DFT results

compound; symmetry; theory; d ln M/d ln V; incompressibility K [GPa]
AlInZrSc; P4mm; r²SCAN; 2.71; 88.2
GaRu4V3; Pmmm; r²SCAN; 5.14; 251
Ca3La2Sb3O14; C2/m; r²SCAN; 0.22; 140
Ni14CrGe; P4/mmm; r²SCAN; 1.49; 201
half-Heusler CoVSb; -; r²SCAN; 3.88; 124
PtCo5Ti6; Immm; r²SCAN; 1.79; 169
Rh9CoMn2; P4/mmm; r²SCAN; 0.89; 226
ZnIr5Cr4; P4/mmm; r²SCAN; 1.73; 227
V2CoRh3; Cmmm; r²SCAN; 2.82; 223
Ta7Fe6; R-3m; r²SCAN; 1.52; 201
AlNi9Mn2; P4/mmm; r²SCAN; 0.82; 189
Co2NiPt9; P4/mmm; r²SCAN; 0.76; 245